Crystal  Space group  Functional  Remark  top zone-centre optical mode [1/cm]
cubic CaSnO3  -  PET-OMat-S (machine-learned potential)  without LO-TO splitting  706
Sc3BSn  Pm-3m, no. 221  PET-OMat-S (machine-learned potential)  without LO-TO splitting  495